compound & space group & method & result \\
\hline
Ti4GeC2Bi & P-6m2 & DFT (PBEsol) & C33 229.0 GPa; C44 81.66 GPa; VRH Poisson's ratio 0.256; polycrystalline P-wave velocity 5.861 km/s; vt (polycrystal) 3.354 km/s; Debye temperature from elastic constants 457.3 K \\
CaSc4Zn5 & P4/mmm & DFT (PBEsol) & C33 105.7 GPa; C44 59.65 GPa; VRH Poisson's ratio 0.249; polycrystalline P-wave velocity 5.168 km/s; vt (polycrystal) 2.988 km/s; Debye temperature from elastic constants 370.7 K \\
Sc4BBi2 & I4/mmm & DFT (PBEsol) & C33 167.6 GPa; C44 17.75 GPa; VRH Poisson's ratio 0.277; polycrystalline P-wave velocity 4.297 km/s; vt (polycrystal) 2.385 km/s; Debye temperature from elastic constants 281.5 K \\
intermetallic Ni4ZnAl3 & P4/mmm, #123 & DFT (PBEsol) & C33 202.5 GPa; C44 125.4 GPa; VRH Poisson's ratio 0.332 \\
Hf2ZrC2N & P-3m1, #164 & DFT (PBEsol) & C33 488.5 GPa; C44 200.4 GPa; VRH Poisson's ratio 0.197; polycrystalline P-wave velocity 6.786 km/s; vt (polycrystal) 4.170 km/s; Debye temperature from elastic constants 595.8 K \\
intermetallic Hf2RuZn & P4/mmm, #123 & DFT (PBEsol) & C33 198.9 GPa; C44 78.35 GPa; VRH Poisson's ratio 0.307; polycrystalline P-wave velocity 4.460 km/s; vt (polycrystal) 2.355 km/s; Debye temperature from elastic constants 305.0 K \\
hafnium titanium arsenide HfTiAs & I4/mmm, #139 & DFT (r2SCAN) & C33 279.7 GPa; C44 67.02 GPa; VRH Poisson's ratio 0.284; polycrystalline P-wave velocity 5.119 km/s; vt (polycrystal) 2.812 km/s; Debye temperature from elastic constants 361.2 K \\
strontium yttrium platinum phosphide SrYPt2P2 & P-3m1, #164 & DFT (PBEsol) & C33 132.7 GPa; C44 42.54 GPa; VRH Poisson's ratio 0.311; polycrystalline P-wave velocity 4.496 km/s; vt (polycrystal) 2.355 km/s; Debye temperature from elastic constants 289.0 K \\
intermetallic YPd3Au4 & I4/mmm, #139 & DFT (PBEsol) & C33 196.5 GPa; C44 56.45 GPa; VRH Poisson's ratio 0.399; polycrystalline P-wave velocity 3.714 km/s; vt (polycrystal) 1.521 km/s; Debye temperature from elastic constants 199.8 K \\
Hf2AlC MAX phase & P63/mmc, #194 & DFT (PBEsol) & C33 267.9 GPa; C44 109.4 GPa; VRH Poisson's ratio 0.191; polycrystalline P-wave velocity 5.383 km/s; vt (polycrystal) 3.326 km/s; Debye temperature from elastic constants 431.0 K \\
intermetallic Co2Zn2Ga & P4/mbm, #127 & DFT (PBEsol) & C33 184.0 GPa; C44 73.33 GPa; VRH Poisson's ratio 0.318; polycrystalline P-wave velocity 5.291 km/s; vt (polycrystal) 2.735 km/s; Debye temperature from elastic constants 389.9 K \\
NbAl2W12 & I4/m & DFT (PBEsol) & C33 435.0 GPa; C44 130.1 GPa; ω_max(Γ) of the simulation cell 316.0 cm⁻¹; ΔE_mix vs. I4/m AlW4 and I4/m NbW4 22.73 meV per atom; VRH Poisson's ratio 0.310; polycrystalline P-wave velocity 5.099 km/s \\
intermetallic Ta3Nb4 & I4/mmm, #139 & DFT (PBEsol) & C33 278.9 GPa; C44 40.85 GPa; VRH Poisson's ratio 0.381; polycrystalline P-wave velocity 4.590 km/s; vt (polycrystal) 2.014 km/s; Debye temperature from elastic constants 260.3 K \\
intermetallic Mg5Ta4 & I4/mmm, #139 & DFT (PBEsol) & C33 141.6 GPa; C44 79.95 GPa; ω_max(Γ) of the simulation cell 284.2 cm⁻¹; VRH Poisson's ratio 0.243; polycrystalline P-wave velocity 4.320 km/s; vt (polycrystal) 2.517 km/s \\
Zr2TaSi2 & P4/mbm & DFT (PBEsol) & C33 241.8 GPa; C44 134.6 GPa; VRH Poisson's ratio 0.223; polycrystalline P-wave velocity 6.306 km/s; vt (polycrystal) 3.767 km/s; Debye temperature from elastic constants 480.4 K \\
potassium lithium thallium antimonide KLiTlSb & R3m, #160 & DFT (PBEsol) & C33 20.26 GPa; C44 7.44 GPa; VRH Poisson's ratio 0.285; polycrystalline P-wave velocity 2.478 km/s; vt (polycrystal) 1.358 km/s; Debye temperature from elastic constants 143.1 K \\
intermetallic MgMo4Ir5 & P4/mmm, #123 & DFT (PBEsol) & C33 387.7 GPa; C44 190.9 GPa; VRH Poisson's ratio 0.258; polycrystalline P-wave velocity 5.582 km/s; vt (polycrystal) 3.187 km/s; Debye temperature from elastic constants 431.3 K \\
Ag4TeSe5 & I4/m, #87 & DFT (PBEsol) & C33 157.2 GPa; C44 15.49 GPa; VRH Poisson's ratio 0.359; polycrystalline P-wave velocity 3.873 km/s; vt (polycrystal) 1.818 km/s; Debye temperature from elastic constants 221.3 K \\
intermetallic ScCu2Al3 & P6/mmm, #191 & hybrid DFT (HSE06) & C33 225.0 GPa; C44 82.03 GPa; VRH Poisson's ratio 0.198 \\
titanium copper germanide TiCu2Ge & P4/mmm, #123 & hybrid DFT (HSE06) & C33 160.4 GPa; C44 64.96 GPa; VRH Poisson's ratio 0.311 \\
hafnium tantalum silicide HfTa2Si2 & P4/mbm, #127 & DFT (r2SCAN) & C33 333.4 GPa; C44 141.2 GPa; VRH Poisson's ratio 0.227; polycrystalline P-wave velocity 5.565 km/s; vt (polycrystal) 3.306 km/s; Debye temperature from elastic constants 430.6 K \\
intermetallic La6Al7 & R-3m, #166 & DFT (PBEsol) & C33 116.9 GPa; C44 27.33 GPa; VRH Poisson's ratio 0.260; polycrystalline P-wave velocity 4.387 km/s; vt (polycrystal) 2.498 km/s; Debye temperature from elastic constants 285.5 K \\
hafnium nickel aluminum antimonide Hf2Ni2AlSb & I-42d, #122 & DFT (PBEsol) & C33 259.5 GPa; C44 79.89 GPa; VRH Poisson's ratio 0.250; polycrystalline P-wave velocity 5.081 km/s; vt (polycrystal) 2.934 km/s; Debye temperature from elastic constants 373.0 K \\
Sc2VAsO8 & I-4m2, #119 & DFT (PBEsol) & C33 338.7 GPa; C44 51.18 GPa; ω_max(Γ) of the simulation cell 899.1 cm⁻¹; VRH Poisson's ratio 0.331; polycrystalline P-wave velocity 7.636 km/s; vt (polycrystal) 3.841 km/s \\
tin titanium selenide SnTi2Se6 & P-31m, #162 & r²SCAN+D3(BJ) & C33 34.43 GPa; C44 11.83 GPa; VRH Poisson's ratio 0.271 \\
MgPb2S2Se & P-3m1, #164 & DFT (PBEsol) & C33 99.44 GPa; C44 44.25 GPa; VRH Poisson's ratio 0.288; polycrystalline P-wave velocity 3.907 km/s; vt (polycrystal) 2.132 km/s; Debye temperature from elastic constants 246.2 K \\
LaRuCoB2 & I-4m2 & DFT (PBEsol) & C33 179.3 GPa; C44 42.70 GPa; VRH Poisson's ratio 0.277; polycrystalline P-wave velocity 5.481 km/s; vt (polycrystal) 3.044 km/s; Debye temperature from elastic constants 417.3 K \\
scandium zirconium aluminum carbide Sc2ZrAlC & P4/mmm, #123 & GAM & C33 288.4 GPa; C44 93.18 GPa; VRH Poisson's ratio 0.177; polycrystalline P-wave velocity 7.883 km/s; vt (polycrystal) 4.938 km/s; Debye temperature from elastic constants 618.4 K \\
MgZnSiGeP4 & I-4, #82 & DFT (PBEsol) & C33 110.3 GPa; C44 52.89 GPa; ω_max(Γ) of the simulation cell 457.5 cm⁻¹; ΔE_mix vs. I-4 MgZnSi2P4 and I-4 MgZnGe2P4 1.524 meV per atom; VRH Poisson's ratio 0.286; polycrystalline P-wave velocity 6.418 km/s \\
intermetallic NbNi3 & P63/mmc, #194 & DFT (PBEsol) & C33 408.8 GPa; C44 73.51 GPa; ω_max(Γ) of the simulation cell 271.3 cm⁻¹; VRH Poisson's ratio 0.310; polycrystalline P-wave velocity 6.291 km/s; vt (polycrystal) 3.300 km/s \\
PtNi2Sn4 & R-3m & DFT (PBEsol) & C33 210.6 GPa; C44 63.06 GPa; VRH Poisson's ratio 0.308; polycrystalline P-wave velocity 4.349 km/s; vt (polycrystal) 2.291 km/s; Debye temperature from elastic constants 286.6 K \\
intermetallic ScPtGa & P-62m, #189 & hybrid DFT (HSE06) & C33 149.5 GPa; C44 58.25 GPa; VRH Poisson's ratio 0.327 \\